Simulation summary

hexafluoroacetylacetone (enol) adsorbed on Si(111), with one CH3 on each top Si atom, coverage 0.87 × 10¹⁴ cm⁻², molecular state by r2SCAN+rVV10 (remark: not checked against measurements) => adsorption energy (negative if bound) -0.50 eV
heavily doped SiGe (F-43m) with 1.56% substitution of Si by Se ([Se] = 3.7×10²⁰ cm⁻³), ordered alloy, periodic dopants (q = 0, site sym. -43m), undoped r2SCAN cell, w/o SOC by HSE06 on r2SCAN geometries (remark: not checked against measurements; its carriers are neither clearly free nor bound) => band velocity relative to the undoped band's (corrected for the array's band folding, conduction band, at the level that one electron per dopant would reach) 0.98, spectral weight kept by the unfolded band (conduction band, at the level that one electron per dopant would reach) 83 %, share of the band on Se (conduction band, at the level that one electron per dopant would reach) 2.3 %, share of the band on the replaced atom before doping (conduction band, at the level that one electron per dopant would reach) 0.7 %